Computed values

At the rev-vdW-DF2 level, a Sb_Se center (site 1 of 3) in a sheet of Hf2SSe3 (on 1 of 18 sublattice sites) (remark: doubtful: it includes the strain energy of another functional's geometry) shows a ΔE_sub of 2.71 eV.
According to MACE-MPA-0 (machine-learned potential), a Zn_Cd center (site 2 of 3) in ScCd3InO6 (R3m) (on 1 of 12 sublattice sites) has a ΔE_sub of -0.85 eV.
According to PET-MAD-S 1.6+D3(BJ) (machine-learned potential), I substituting for S (site 6 of 7) in W4S7Te (Pm) (1 in 28) has a ΔE_sub of 1.85 eV.
At the hybrid DFT (HSE06) level, a Nb_Ti center in ZrTiFe2 (P4/mmm) (on 1 of 8 sublattice sites) shows a ΔE_sub of 0.89 eV.
According to r²SCAN+D3(BJ), a N_O center in BaP2O4H4 (Ccce) (on 1 of 16 sublattice sites) has a ΔE_sub of 5.29 eV.
According to r²SCAN+rVV10, a Ni_Mg center in MgAl2O4 spinel (on 1 of 8 sublattice sites) (remark: doubtful: it includes the strain energy of another functional's geometry) has a ΔE_sub of 5.01 eV.
At the hybrid DFT (HSE06) level, an O_N center (next to 2 Ti and 4 Zr) in HfZr4TiN6 (Pm) (on 1 of 12 sublattice sites) shows a ΔE_sub of -1.52 eV.
According to hybrid DFT (HSE06), a Cu_Mg center in MgHfAl2 (P4/mmm) (on 1 of 8 sublattice sites) has a ΔE_sub of -0.41 eV.
At the r²SCAN+rVV10 level, a Br_Te center (site 2 of 3) in Pb2SeTe (Pm) (on 1 of 6 sublattice sites) (remark: doubtful) shows a ΔE_sub of -0.67 eV.
According to PET-MAD-S 1.6 (machine-learned potential), a Ge_Sb center in InAlPSb (Pmc21) (on 1 of 8 sublattice sites) has a ΔE_sub of 0.60 eV.
At the DFT (r2SCAN) level, a Fe_W center in 2H-WSe2 (P63/mmc) (on 1 of 8 sublattice sites) (remark: doubtful: it includes the strain energy of another functional's geometry) shows a ΔE_sub of 2.27 eV.
At the MACE-MPA-0 (machine-learned potential) level, an In_Hg center in CdHgZnS3 (P21) (on 1 of 6 sublattice sites) shows a ΔE_sub of -0.77 eV.
According to DFT-PBEsol, an Ag_Sn center (7-fold site) in Ru3Sn7 (Im-3m) (on 1 of 28 sublattice sites) (remark: doubtful) has a ΔE_sub of 1.85 eV.
According to DFT-PBEsol, a Pt_Au center in NiAu2 (I4/mmm) (on 1 of 18 sublattice sites) has a ΔE_sub of 0.03 eV.
At the rVV10 level, a Cd_Au center in AuSb2S2 (P-1) (on 1 of 6 sublattice sites) shows a ΔE_sub of 0.37 eV.
According to MACE-MPA-0 (machine-learned potential), a Cl_S center (6-fold site) in ScTl2BiS4 (P2/m) (on 1 of 16 sublattice sites) has a ΔE_sub of -0.86 eV.
According to rev-vdW-DF2, a Fe_Co center (4-fold site) in MgCo6AsP3 (P-6m2) (on 1 of 18 sublattice sites) (remark: doubtful: it includes the strain energy of another functional's geometry) has a ΔE_sub of 0.16 eV.
At the MS0 level, a Ni_Si center in TiSi2 (P3212) (on 1 of 18 sublattice sites) (remark: doubtful: it includes the strain energy of another functional's geometry) shows a ΔE_sub of 1.14 eV.
At the DFT (r2SCAN) level, a P_S center in NaHS (R3m) (on 1 of 12 sublattice sites) shows a ΔE_sub of 2.92 eV.
According to DFT (LDA), S substituting for O (site 2 of 3) in alpha-BaZrP2O8 (C2/m) (1 in 32) (remark: doubtful: it includes the strain energy of another functional's geometry) has a ΔE_sub of 2.96 eV.
According to DFT-PBEsol, a Ru_Rh center (11-fold site) in SrRh6Sb3As (P-6m2) (on 1 of 18 sublattice sites) has a ΔE_sub of 0.58 eV.
According to MACE-MPA-0 (machine-learned potential), a Zr_Ba center (4-fold site) in palmierite-type Ba3Nb2O8 (on 1 of 6 sublattice sites) has a ΔE_sub of 3.58 eV.
At the DFT-PBEsol level, a Pb_Ag center (site 1 of 5) in Au3Ag12Cu (P4/mmm) (on 1 of 24 sublattice sites) shows a ΔE_sub of 0.42 eV.
According to DFT-PBEsol, Gd substituting for La in LaTiGe3 (P63/mmc) (1 in 6) has a ΔE_sub of 0.42 eV.